## La₂AsSe(110) slab in P4/mmm, thickness t = 12.1 Å
HISS results
computed E_gap: 0.00 eV

## Fr₄K₂I₅Cl in P3̄m1
r2SCAN meta-GGA results
incompressibility: 10 GPa

## Pt₃In₂ in P6₃/mmc, Hf_In (site 2 of 3), substituted fraction x = 1/16
HSE06 hybrid DFT results
DOS near EF (about ±0.4 eV): 0.185 states/eV per atom

## OsO₂Cl₂, 2D slab
r2SCAN meta-GGA results
remark: doubtful: the cells may be in different spin or electronic states, so their differences needn't come from the stated change
DOS near EF (about ±0.4 eV): 0.701 states/eV per atom

## mitrofanovite Pt3Te4 in R-3m, Au substituting for Pt (next to 6 Te), 1 in 12
TM results
DOS near EF (about ±0.4 eV): 0.380 states/eV per atom

## Ba₂AuP in I4/mmm
PET-OMat-S+D3(BJ) (machine-learned potential) results
G_VRH: 21.81 GPa
Young's modulus (Voigt–Reuss–Hill average): 55.40 GPa
isotropic Poisson ratio (VRH): 0.270
polycrystalline longitudinal sound velocity: 3.156 km/s
S-wave velocity of the polycrystalline material: 1.771 km/s
Debye temperature from elastic constants: 188.8 K

## Bi₂In₂GaSbSe₉ in Cm
optB86b-vdW results
remark: doubtful: it includes the strain energy of another functional's geometry
energy of mixing ΔE_mix (reference states: Bi₂In₂Sb₂Se₉ and Bi₂In₂Ga₂Se₉, both in space group C2/m): 1.093 meV atom⁻¹

## Cd₄Zn₃HgSe₄Te₄ in Cm
DFT (PBEsol) results
cell volume per atom: 28.9 Å^3/atom

## Cs2TeCl4Br2 in I4/mmm, (100) surface, 3.8 Å film
r2SCAN+D4 results
γ_surf: 0.16 J/m2

## Ta12GeSe23 in P31m
r2SCAN+D3(BJ) results
cell parameter a: 6.014 Å
cell parameter along the c axis: 25.39 Å

## CrCo₂Zn₂ in I4/mmm, neutral Co_Cr, cell size N_atoms = 25
HSE06 hybrid DFT results
DOS near EF (about ±0.4 eV): 0.393 states/eV per atom

## W2MoCrN4 in P-6m2, (11-20) surface, 4.2 Å film
r2SCAN meta-GGA results
E_vac − EF: 4.10 eV

## MnCo₃Ga₂ in Cmmm
r2SCAN meta-GGA results
cell parameter a: 4.015 Å
lattice parameter b: 12.03 Å
cell parameter along the c axis: 2.903 Å

## chalcopyrite ZnSnAs₂, Mn_Sn, substituted fraction x = 1/10
r2SCAN meta-GGA results
remark: doubtful: it includes the strain energy of another functional's geometry
substitution energy E_sub: 0.78 eV

## Ba₂AuN(112̄0) slab in R3m, thickness t = 7.9 Å
HISS results
computed E_gap: 1.50 eV

## FeSi₂ in P4₂/mnm
r2SCAN meta-GGA results
cell parameter a: 5.587 Å
cell parameter along the c axis: 2.788 Å
calculated density: 4.274 g/cc
average distance from each atom to its closest neighbor: 2.212 Å
average distance d_avg from Si to the 3 nearest atoms: 2.223 Å
lab value: FeSi2 (β, Cmce): density = 4.93 g/cm³ (300 K)

## Ta2Co3Si in P63/mmc, (10-10) surface, 12.5 Å film
HISS results
computed E_gap: 0.00 eV

## ZrTaC₂, (010)-oriented film, approximately 9 Å thick, with W on the outermost Ta sites
DFT (PBEsol) results
average distance from each atom to its closest neighbor: 2.157 Å
height difference Δz between the highest and lowest atoms: 6.883 Å
distance from a substituent to the closest unsubstituted atom of the slab: 1.988 Å

## Sr2ZnO2I2 in I4/mmm, sheet, 3 layers
HISS+SOC results
ionization potential: 6.68 eV

## MgPbSe₂(100) slab in C2/m, thickness t = 4.0 Å
HSE06 hybrid DFT results
γ_surf: 0.27 J/m2

## Ti₃V₂C₅ in C2/m, neutral v_C (site 2 of 3), 30 atoms per supercell, pure elements as reference
HSE06 hybrid DFT results
remark: doubtful: it includes the strain energy of another functional's geometry
E_f: -0.01 eV

## NiBiF₅ in C2/c, Fe_Ni, substituted fraction x = 1/4
HSE06 hybrid DFT results
remark: not the ground state; doubtful
computed width of the largest electronic gap close to EF: 3.069 eV

## Si6C in R3m, neutral Si interstitial, 42-atom cell, Si-rich
SCAN+rVV10 results
remark: doubtful: it includes the strain energy of another functional's geometry
E_f: 0.51 eV

## ZrTa₂(101̄0) slab in P6₃/mmc, thickness t = 4.8 Å
HSE06 hybrid DFT results
computed E_gap: 0.00 eV